formula & symmetry & system & method & remark & result \\
\hline
β-trisilicon tetranitride & P6_3/m, No. 176 & Nb substitutional on Si, net spin moment: 0 μB for charge +1, 1 μB for charge 0 & DFT-r2SCAN & - & mass-weighted displacement ΔQ between the charge states (+1/0) 1.28 amu^½ Å; largest displacement of an atom between the charge states (+1/0) 0.10 Å \\
α-quartz silicon(IV) oxide & - & defect pair of a H interstitial defect and an As substitutional on Si, total magnetic moment 1 μB for q = +1 and 0 μB for q = 0, metastable configuration at q = 0 & DFT-HSE06 & one charge is never the lowest (negative U) & mass-weighted displacement ΔQ between the charge states (+1/0) 4.42 amu^½ Å; largest displacement of an atom between the charge states (+1/0) 0.41 Å \\
diamond cubic Si & Fd-3m & Co on Si's site, net spin 2 μB at charge -1 and 3 μB at charge -2 & HISS & - & mass-weighted displacement ΔQ between the charge states (-1/-2) 1.21 amu^½ Å; largest displacement of an atom between the charge states (-1/-2) 0.06 Å \\
4H-carborundum & P6_3mc, No. 186 & Ta substitutional on Si, quasi-cubic Si site, spin moment 1 μB in charge state 0 and 2 μB in charge state -1 & HISS & - & mass-weighted displacement ΔQ between the charge states (0/-1) 2.00 amu^½ Å; largest displacement of an atom between the charge states (0/-1) 0.14 Å \\
monoclinic hafnium dioxide & P2_1/c, No. 14 & B substitutional on Hf, net spin moment: 1 μB for charge 0, 0 μB for charge -1 & HISS & it has rearranged away from the named sites & mass-weighted displacement ΔQ between the charge states (0/-1) 3.25 amu^½ Å; largest displacement of an atom between the charge states (0/-1) 0.21 Å \\
beta-Ga2O3 & C2/m & As on O's site, on the O site with 4 Ga neighbours at a mean 2.01 Å, net spin 1 μB at charge +4 and 0 μB at charge +3 & DFT-r2SCAN & it has rearranged away from the named sites; one charge is never the lowest (negative U); an unsure charge correction & mass-weighted displacement ΔQ between the charge states (+4/+3) 7.01 amu^½ Å; largest displacement of an atom between the charge states (+4/+3) 0.71 Å \\
hexagonal gallium mononitride & - & N interstitial, net spin moment: 1 μB for charge +2, 2 μB for charge +1 & HISS & - & mass-weighted displacement ΔQ between the charge states (+2/+1) 2.62 amu^½ Å; largest displacement of an atom between the charge states (+2/+1) 0.22 Å \\
HfSiO4 & I41/amd & vacancy of Si, net spin 1 μB at charge -1 and 2 μB at charge -2, in a metastable form at charge -2 & DD-r2SCAN & one charge is never the lowest (negative U) & mass-weighted displacement ΔQ between the charge states (-1/-2) 3.71 amu^½ Å; largest displacement of an atom between the charge states (-1/-2) 0.17 Å \\